Calculated properties

crystal, case, theory, remark, "E_B, positive when bound, relative to interstitial H 6.3 Å deep in amorphous In3GaZn2O8, E_F = E_VBM of amorphous In3GaZn2O8 [eV]", "binding energy (positive if bound) relative to interstitial H 6.3 Å into the amorphous In3GaZn2O8, Fermi level at mid-gap of amorphous In3GaZn2O8 [eV]", "energy to release H to an interstitial site 6.3 Å into amorphous In3GaZn2O8, Fermi level at the CBM of amorphous In3GaZn2O8 [eV]"
substitutional hafnium (Hf_In) with additional hydrogen near the a-HfO2/a-In3GaZn2O8 heterointerface, 3.1 Å from interface 1 on the amorphous In3GaZn2O8 side, r2SCAN, one site in one model; not checked against measurements, -0.27, -0.27, -0.27